Calculated properties

Al-adatom-stabilized clean AlN(000-1)-(2×2) surface, reaction AsH3(g) → AsH2* + H* (dissociative adsorption; AsH2 goes to the Al adatom and H to the N rest atom) at an adatom and the nearest rest atom (bare Al and bare N), 1.00 nm² slab cell by r2SCAN+rVV10 (remark: not checked against measurements) → E_ads of the unreacted molecule (negative = bound) -0.93 eV, energy of the product relative to the separated reactants -3.14 eV
adsorbate-free amorphous HfO2, ligand transfer O* + Htfac → O-H* + tfac* (tfac = trifluoroacetylacetonate), which hands tfac to a top Hf atom (originally bonded to 5 O), lateral cell area of 1.19 nm² by ωB97M-V//r2SCAN+rVV10 (remark: not checked against measurements; one patch of a glass that a learned potential made) → adsorption energy E_ads prior to reaction, with negative values for exothermic adsorption -1.85 eV, E(product) − E(separated reactants) -3.38 eV
H-covered Ge(111), reaction GaCl3(g) + H* → GaCl2* + HCl(g) (exchange with a surface group; the two bonds swap partners) at a surface Ge atom, 1.25 nm² slab cell by rev-vdW-DF2//r2SCAN+rVV10 (remark: not checked against measurements) → E_ads of the unreacted molecule (negative = bound) -0.63 eV, E_rxn (separated products vs. separated reactants) -0.05 eV, reaction energy ΔE, separated reactants → adsorbed products (before desorption) -0.35 eV, ΔE_des of the gaseous product 0.30 eV
(2×1) Si0.5Ge0.5(100) with one chlorine atom chemisorbed on each atom of the surface dimers, etch step (*Si)2SiCl2 + Cl2(g) → (*Si)SiCl3 + *SiCl (Cl2 breaking the Si-Si back bond; once the site has reacted with 1 Cl2), Si site, nearest neighbors before the step: Cl 2.04 Å, Cl 2.06 Å, Si 2.33 Å, Si 2.33 Å, bond broken: 2.33 Å, cell area: 1.22 nm² by r2SCAN+rVV10 (remark: not checked against measurements; includes the strain of a crowded layer; one random arrangement of the alloy) → adsorption energy ΔE_ads of the unreacted species (more negative = more strongly bound) -0.21 eV, E(product) − E(separated reactants) -2.73 eV
MgF2(110), ligand transfer F* + SiCl(CH3)3 → Cl* + SiF(CH3)3, which hands Cl to a top Mg atom (originally bonded to 5 F), 1.58 nm² cell by ωB97M-V//r2SCAN+rVV10 (remark: not checked against measurements) → adsorption energy E_ads prior to reaction, with negative values for exothermic adsorption -1.02 eV, reaction energy before product desorption, relative to the separated reactants -0.71 eV
clean Pd(111), reaction NH3 → NH2* + H* (dissociative adsorption), 1.05 nm² slab cell by RPBE//r2SCAN+rVV10 (remark: not checked against measurements; its electronic state is in doubt) → E_ads of the unreacted molecule (negative = bound) -0.43 eV, energy of the product relative to the separated reactants 0.19 eV
In-adatom-stabilized clean InN(0001)-(2×2) surface, reaction C3H8(g) → CH(CH3)2* + H* (dissociative adsorption; CH(CH3)2 goes to the In adatom and H to the In rest atom) at an adatom and the nearest rest atom (bare In and bare In), 1.30 nm² slab cell by rev-vdW-DF2//r2SCAN+rVV10 (remark: not checked against measurements; its electronic state is in doubt; the path was followed in a higher electronic state; the surface has already gained unpaired spins) → E_ads of the unreacted molecule (negative = bound) -0.33 eV
H-terminated diamond(111) with one H on each top C atom, reaction C-H* + ZnEt2 → C-ZnEt* + C2H6 (ligand exchange on a hydrogen-ended surface), 0.88 nm² slab cell by ωB97M-V//r2SCAN+rVV10 (remark: not checked against measurements) → E_ads of the unreacted molecule (negative = bound) -0.56 eV, E_rxn (separated products vs. separated reactants) -0.21 eV, reaction energy ΔE, separated reactants → adsorbed products (before desorption) -0.50 eV, ΔE_des of the gaseous product 0.29 eV
Si(100)-(2×1), with one Cl on each dimer atom, etch step (*Si)2(*SiCl)SiCl + ClF(g) → (*Si)2SiClF + *SiCl2 (ClF breaking the Si-Si dimer bond), 1.18 nm² cell by HSE06-D3(BJ)//r2SCAN+rVV10 (remark: not checked against measurements) → adsorption energy ΔE_ads of the unreacted species (more negative = more strongly bound) -0.16 eV, energy of reaction from isolated reactants to product at the most favorable site sampled -3.80 eV
amorphous SiO2 with 1.4 free OH per nm², etch step (*O)2Si(OH)2 + H2O(g) → (*O)Si(OH)3 + *OH (H2O breaking the Si-O back bond, with a neighbouring group of the surface as the proton's relay; once the site has reacted with 1 H2O), at the Si that starts bonded to O at 1.61, O at 1.62, O at 1.63 and O at 1.63 Å, whose 1.63 Å bond breaks, 1.45 nm² cell by HSE06-D3(BJ)//r2SCAN+rVV10 with a ωB97M-V cluster correction (remark: not checked against measurements; one patch of a glass that a learned potential made; one site of one small amorphous model; the surface is metastable, as it has a lower form) → adsorption energy ΔE_ads of the unreacted species (more negative = more strongly bound) -0.57 eV, E(product) − E(separated reactants) -0.16 eV
clean (110) surface of GaP, reaction AsH2C(CH3)3(g) → AsHC(CH3)3* + H* (dissociative adsorption; AsHC(CH3)3 goes to the Ga atom and H to the P atom) at two bonded surface atoms (bare Ga and bare P), periodic cell with a 1.25 nm² cross section by HSE06-D3(BJ)//r2SCAN+rVV10 (remark: not checked against measurements) → binding energy of the reactant to the surface (negative if bound) -1.31 eV, energy of reaction from isolated reactants to product -1.33 eV
bare InP(110), reaction MeOH → OMe* + H* (dissociative adsorption), 1.47 nm² cell by ωB97M-V//r2SCAN+rVV10 (remark: not checked against measurements) → E_ads of the unreacted molecule (negative = bound) -1.02 eV, energy of the product relative to the separated reactants -0.46 eV
amorphous InGaZnO4 with 6.9 OH per nm², reaction O-H* + In(NMe2)3 → O-In(NMe2)2* + HNMe2 (first ligand exchange), 1.16 nm² cell by r2SCAN+rVV10 (remark: not checked against measurements; one patch of a glass that a learned potential made) → binding energy of the reactant to the surface (negative if bound) -3.48 eV, energy of reaction ΔE_r (reactants and products both separated) -2.08 eV, ΔE from infinitely separated reactants to infinitely separated products for the best of the sites tested -2.69 eV, ΔE (separated reactants → adsorbed products, before desorption) -2.90 eV, energy required to desorb the gaseous product 0.82 eV
hydroxylated α-Al2O3(0001), with 15.3 bridging OH per nm², reaction O-H* + Si(OMe)4 → O-Si(OMe)3* + MeOH (first ligand exchange), 1.37 nm² cell by rev-vdW-DF2//r2SCAN+rVV10 (remark: not checked against measurements) → binding energy of the reactant to the surface (negative if bound) -0.76 eV, energy of reaction ΔE_r (reactants and products both separated) -0.43 eV, ΔE from infinitely separated reactants to infinitely separated products for the best of the sites tested -0.61 eV, ΔE (separated reactants → adsorbed products, before desorption) -1.14 eV, energy required to desorb the gaseous product 0.71 eV
β-ZrF4(100), ligand transfer F* + SiCl3(CH3) → Cl* + SiFCl2(CH3), which hands Cl to a top Zr atom (originally bonded to 6 F), 1.54 nm² cell by r2SCAN+rVV10 (remark: not checked against measurements) → adsorption energy E_ads prior to reaction, with negative values for exothermic adsorption -0.71 eV, reaction energy at infinite separation of both reactants and products -0.27 eV, reaction energy before product desorption, relative to the separated reactants -0.80 eV, energy change on desorption of the gaseous product 0.54 eV
fluorinated wurtzite ZnO(10-10), with 11.9 F per nm², etch step *ZnF2 + HCl(g) → *ZnF2-Cl + H (on 1 O), where Cl is shared with Zn (HCl splitting its H-Cl bond), 1.34 nm² cell by RPBE//r2SCAN+rVV10 (remark: not checked against measurements; the surface is metastable, as it has a lower form) → adsorption energy ΔE_ads of the unreacted species (more negative = more strongly bound) 0.22 eV, E(product) − E(separated reactants) -0.47 eV
MgCl2(10-14), ligand transfer Cl* + CF3COOH → CF3COO* + HCl, which hands CF3COO to a top Mg atom (originally bonded to 5 Cl), 1.56 nm² cell by RPBE//r2SCAN+rVV10 (remark: not checked against measurements) → adsorption energy E_ads prior to reaction, with negative values for exothermic adsorption -0.43 eV, reaction energy at infinite separation of both reactants and products 0.07 eV, reaction energy before product desorption, relative to the separated reactants 0.21 eV, energy change on desorption of the gaseous product -0.14 eV, energy of the separated products relative to the separated reactants, in the most stable surface configuration found 0.44 eV
GaAs(110) passivated with OH on Ga and H on As, one on each top-layer atom, reaction O-H* + SiH3(NiPr2) → O-SiH3* + HNiPr2 (first ligand exchange), 1.35 nm² slab cell by HSE06-D3(BJ)//r2SCAN+rVV10 (remark: not checked against measurements) → E_ads of the unreacted molecule (negative = bound) -0.71 eV, E_rxn (separated products vs. separated reactants) -0.87 eV, reaction energy ΔE, separated reactants → adsorbed products (before desorption) -1.39 eV, ΔE_des of the gaseous product 0.52 eV
five-coordinate site of ScF3(100), ligand transfer F* + SnCl4 → Cl* + SnFCl3, which hands Cl to a top Sc atom (originally bonded to 5 F), lateral cell area of 1.62 nm² by ωB97M-V//r2SCAN+rVV10 (remark: not checked against measurements) → adsorption energy E_ads prior to reaction, with negative values for exothermic adsorption -1.65 eV, reaction energy at infinite separation of both reactants and products 0.34 eV
β-Si3N4(0001) with respective NH2 and NH surface densities of 6.0 and 6.0 nm⁻², reaction N-SiBr3* + NH3 → N-SiBr2(NH2)* + HBr (co-reactant's ligand exchange; following N-H* + SiBr4 → N-SiBr3* + HBr; the grafted Si is bonded to one NH of the surface), periodic cell with a 1.50 nm² cross section by RPBE//r2SCAN+rVV10 (remark: not checked against measurements) → binding energy of the reactant to the surface (negative if bound) 0.16 eV, energy of reaction ΔE_r (reactants and products both separated) 0.28 eV, ΔE from infinitely separated reactants to infinitely separated products for the best of the sites tested 0.16 eV, ΔE (separated reactants → adsorbed products, before desorption) 0.28 eV, energy required to desorb the gaseous product 0.01 eV
clean Ag(111), etch step CCl4(g) → CCl3 (on 1 Ag) + Cl (on 3 Ag) (CCl4 breaking its C-Cl bond), lateral cell area of 1.15 nm² by r2SCAN+rVV10 (remark: not checked against measurements) → adsorption energy E_ads prior to reaction, with negative values for exothermic adsorption -0.54 eV, E(product) − E(separated reactants) -1.92 eV
SiC (4H polytype, (0001) surface, each top Si singly H-terminated), etch step (*C)2Si(OH)2 + H2O(g) → (*C)Si(OH)3 + *CH (H2O breaking the Si-C back bond; once the site has reacted with 1 H2O), periodic slab with a lateral area of 0.98 nm² by HSE06-D3(BJ)//r2SCAN+rVV10 (remark: not checked against measurements; on the hexagonally stacked one of this polytype's two terraces) → adsorption energy ΔE_ads of the unreacted species (more negative = more strongly bound) -0.39 eV, E(product) − E(separated reactants) -0.43 eV
bare Ge(001)-2×1 surface, reaction GeH4(g) → GeH3* + H* (dissociative adsorption; GeH3 goes to the B atom and H to the Ge atom) at the two atoms of one dimer (bare Ge and bare B), 2.56 nm² slab cell by HSE06-D3(BJ)//r2SCAN+rVV10 (remark: not checked against measurements) → E_ads of the unreacted molecule (negative = bound) -0.47 eV, reaction energy for the lowest-energy site found, from separated reactants to product -2.04 eV
monoclinic ZrO2 (001) surface without adsorbates, etch step *Zr + *OH + HCl(g) → *Zr-Cl + H2O(g) (HCl turning OH into H2O; once the site has reacted with 1 HCl), periodic slab with a lateral area of 1.07 nm² by RPBE//r2SCAN+rVV10 (remark: not checked against measurements; the reference surface relaxed to a lower form; the surface is metastable, as it has a lower form) → adsorption energy ΔE_ads of the unreacted species (more negative = more strongly bound) -0.01 eV, energy of reaction for infinitely separated reactants and products -0.11 eV, energy of the adsorbed products relative to the separated reactants 0.23 eV
(110) face of rutile SnO2 without adsorbates, ligand transfer O* + BBr3 → O-BBr2* + Br*, which hands Br to a top Sn atom (originally bonded to 5 O), lateral cell area of 1.29 nm² by HSE06-D3(BJ)//r2SCAN+rVV10 (remark: not checked against measurements; sensitive to the slab's thickness) → adsorption energy E_ads prior to reaction, with negative values for exothermic adsorption -1.38 eV, E(product) − E(separated reactants) -3.55 eV
hydroxylated β-Ga2O3(010) with 5.8 terminal and 5.8 bridging OH per nm², etch step *Ga + *OH + HBr(g) → *Ga-Br + H2O(g) (HBr turning OH into H2O), periodic slab with a lateral area of 1.37 nm² by r2SCAN+rVV10 (remark: not checked against measurements) → adsorption energy ΔE_ads of the unreacted species (more negative = more strongly bound) -0.44 eV, energy of reaction for infinitely separated reactants and products -0.07 eV, reaction energy E_rxn (separated reactants to separated products, best of the sites sampled) -0.72 eV, energy of the adsorbed products relative to the separated reactants -1.48 eV
clean GaN(10-10), strained by −1.5% in its plane, reaction NH3(g) → NH2* + H* (dissociative adsorption; NH2 goes to the Ga atom and H to the N atom) at two bonded surface atoms (bare Ga and bare N), 1.28 nm² cell by rev-vdW-DF2//r2SCAN+rVV10 (remark: not checked against measurements) → E_ads of the unreacted molecule (negative = bound) -1.56 eV, reaction energy for the lowest-energy site found, from separated reactants to product -1.96 eV
bare Ni(111), reaction CoCp(CO)2 → Co(C5H5)(CO)* + CO* (dissociative adsorption), 0.83 nm² cell by r2SCAN+rVV10 (remark: not checked against measurements) → E_ads of the unreacted molecule (negative = bound) -2.85 eV, energy of the product relative to the separated reactants -3.29 eV, reaction energy for the lowest-energy site found, from separated reactants to product -3.39 eV